Computed values

At the LAK level, rutile WO₂ (space group P4₂/mnm) shows an average DOS within approximately ±0.2 eV of the Fermi level of 0.223 states/eV per atom.

According to LDA (VWN), SnSi₂CGe₂ (space group P3m1) (at 2 GPa) has an average DOS within approximately ±0.2 eV of the Fermi level of 0.276 states/eV per atom.

At the AM05 level, CrNaN₂ (space group I4̄2d) (-1.6% biaxial strain in the (001) plane) shows an average DOS within approximately ±0.2 eV of the Fermi level of 0.534 states/eV per atom, a spin polarization around the Fermi energy of 6.13 % and a maximum local spin moment of 0.660 μ_B.

At the r²SCAN level, TiZrSiGe (space group Pmm2) shows an average DOS within approximately ±0.2 eV of the Fermi level of 0.428 states/eV per atom.

According to PBE, Cd₂PI (space group R3̄m) has an average DOS within approximately ±0.2 eV of the Fermi level of 0.209 states/eV per atom and a mean carrier speed at the Fermi energy of 5.097 10⁵ m/s.

According to PBE, VTiGe₂ (space group Pmmm) has an average DOS within approximately ±0.2 eV of the Fermi level of 0.745 states/eV per atom and a mean carrier speed at the Fermi energy of 3.635 10⁵ m/s.

According to r²SCAN, Ti₃HfSi₃Ge (space group Pm) has an average DOS within approximately ±0.2 eV of the Fermi level of 0.273 states/eV per atom.

According to TPSS, ZrSi3C2Ge2 (space group P3m1) has an average DOS within approximately ±0.2 eV of the Fermi level of 0.365 states/eV per atom.

According to PBE+D3(BJ), MoTaSe₂Te₂ (space group P6̄m2) has an average DOS within approximately ±0.2 eV of the Fermi level of 0.842 states/eV per atom, a C11 of 48.47 GPa, a C12 of 64.44 GPa, a C13 of 30.44 GPa, a C33 of 58.33 GPa and a C44 of 23.63 GPa.

According to RPBE, TiHfSiGe (space group Pmm2) has an average DOS within approximately ±0.2 eV of the Fermi level of 0.465 states/eV per atom.

At the PBE level, KSrWNbO6 (space group F-43m) (on the lattice of KCaWNbO6) shows an average DOS within approximately ±0.2 eV of the Fermi level of 0.239 states/eV per atom.

At the r²SCAN level, CsCl-type LiAu shows an average DOS within approximately ±0.2 eV of the Fermi level of 0.220 states/eV per atom.

According to PBE, AgBSi (space group P6₃/mmc) (at 5 GPa) has an average DOS within approximately ±0.2 eV of the Fermi level of 0.146 states/eV per atom.

According to WC, Tl2Ga2SbBi3 (space group Pm) (-1.2% biaxial strain in the (001) plane) has an average DOS within approximately ±0.2 eV of the Fermi level of 0.471 states/eV per atom.

According to PBEsol, RuZrSr₂O₆ (space group C2/m) (+3% uniaxial strain along [100], other dimensions held) has an average DOS within approximately ±0.2 eV of the Fermi level of 0.283 states/eV per atom, a spin polarization around the Fermi energy of -95.74 % and a maximum local spin moment of 1.345 μ_B.

At the PBEsol level, TaSiGe₂ (space group P3m1) shows an average DOS within approximately ±0.2 eV of the Fermi level of 0.778 states/eV per atom.

At the PBE level, Al₂PAs (space group R3̄m) (-1% biaxial strain in the (0001) plane) shows an average DOS within approximately ±0.2 eV of the Fermi level of 0.305 states/eV per atom, a mean carrier speed at the Fermi energy of 7.327 10⁵ m/s, a strain-induced change in total energy of 1.913 meV/atom and a mean in-plane stress σ_∥ (positive = tensile) of -1.779 GPa.

At the revTPSS level, PtAg2H2 (space group Immm) shows an average DOS within approximately ±0.2 eV of the Fermi level of 0.134 states/eV per atom.

According to LDA, SnPdAu₂ (space group Fm3̄m) (on the lattice of Au2NiSn) has an average DOS within approximately ±0.2 eV of the Fermi level of 0.371 states/eV per atom and a mean carrier speed at the Fermi energy of 9.326 10⁵ m/s.

According to PW91, SnCSi₆ (space group R3m) (+1.5% biaxial strain in the (0001) plane) (remark: doubtful) has an average DOS within approximately ±0.2 eV of the Fermi level of 0.082 states/eV per atom.

According to PBEsol, C₃Si₇ (space group Imm2) has an average DOS within approximately ±0.2 eV of the Fermi level of 0.164 states/eV per atom.

At the WC level, TiZrN₂ (space group R3̄m) (at 5 GPa) shows an average DOS within approximately ±0.2 eV of the Fermi level of 0.391 states/eV per atom.

According to PBE+D3, Cu2FBr (space group Pmmn) (remark: doubtful) has an average DOS within approximately ±0.2 eV of the Fermi level of 0.116 states/eV per atom.

According to PBE, MgBNi₃ (space group Pm3̄m) has an average DOS within approximately ±0.2 eV of the Fermi level of 0.758 states/eV per atom, a ħω_p (directional average) of 3.892 eV and a direction-averaged resistivity scaling figure of merit (ρ_0λ) of 9.463 10⁻¹⁶ Ω m².

At the PBEsol level, CuCo (space group P6̄m2) (+2.25% biaxial strain in the (10-10) plane, other dimensions held) shows an average DOS within approximately ±0.2 eV of the Fermi level of 1.031 states/eV per atom, a mean carrier speed at the Fermi energy of 3.136 10⁵ m/s, a spin polarization around the Fermi energy of -66.07 %, a maximum local spin moment of 1.615 μ_B and a mean in-plane stress σ_∥ (positive = tensile) of 8.669 GPa.

According to PBEsol, a 2D sheet of TaAsCl has an average DOS within approximately ±0.2 eV of the Fermi level of 0.489 states/eV per atom.

According to PBE+U, NbCd₂ScO₆ (space group P4/mmm) (on the lattice of ScCd2VO6) (remark: doubtful) has an average DOS within approximately ±0.2 eV of the Fermi level of 0.018 states/eV per atom.

At the LAK level, MgIrSb2 (space group R3m) shows an average DOS within approximately ±0.2 eV of the Fermi level of 0.525 states/eV per atom and a mean carrier speed at the Fermi energy of 5.378 10⁵ m/s.

According to RPBE, GaPtCu₆ (space group P4/mmm) (-2% biaxial strain in the (110) plane) has an average DOS within approximately ±0.2 eV of the Fermi level of 0.346 states/eV per atom.

At the r2SCAN+rVV10 level, HgZn2PAs (space group P4mm) shows an average DOS within approximately ±0.2 eV of the Fermi level of 0.297 states/eV per atom.

At the rSCAN level, MgB₂Si₂ (space group Pnnm) shows an average DOS within approximately ±0.2 eV of the Fermi level of 0.189 states/eV per atom.

According to PBEsol, MgGeSi₂N₄ (space group I4̄) (remark: doubtful) has an average DOS within approximately ±0.2 eV of the Fermi level of 0.048 states/eV per atom.